Within r2SCAN+rVV10, an N dangling bond (backed by two Ga and one Al) near the interface of Si3N4 on the polar faces of Al0.25Ga0.75N (0.9 Å into the Al0.25Ga0.75N from interface 2, the N face, (000-1), of Al0.25Ga0.75N against Si3N4, total charge 0, reaction: N-H + H′2 → N-H′ + HH′) (remark: one path at one site in one model; not checked against measurements) is found to have an initial state (IS) energy with the noninteracting neutral passivated defect and H2 gas molecule as the reference of 0.02 eV, an energy of the activated complex (ref. charge-neutral passivated site alone and free H2) of 2.10 eV and an energy of the reaction end point, taking the isolated charge-neutral passivated site plus H2(g) as zero of 0.01 eV.

a Si dangling bond (backed by two Si and one O) near the interface of HfO2 on Si(001) (0.4 Å into the Si from interface 1, the upper (001) face of Si against HfO2, total charge 0, reaction: Si-H + H′2 → Si-H′ + HH′) was studied in RPBE (remark: one path at one site in one model; the same calculation in HSE06 missed its lab check), where its initial state (IS) energy with the noninteracting neutral passivated defect and H2 gas molecule as the reference equals 0.54 eV and its energy of the activated complex (ref. charge-neutral passivated site alone and free H2) equals 2.50 eV.